Simulation summary

crystal & case & theory & remark & enthalpy of activation at 298 K (one step, relative to separated reactants) [kJ mol⁻¹] \\
\hline
gas-phase reaction Ru(Me-amd)2(CO)2 + H2 → RuH(Me-amd)(CO)2 + HMe-amd & Me-amd: N,N'-dimethylacetamidinato & r2SCAN-D4//PBE0-D3(BJ) & not checked against measurements; oxidative addition wasn't searched & 88.7 \\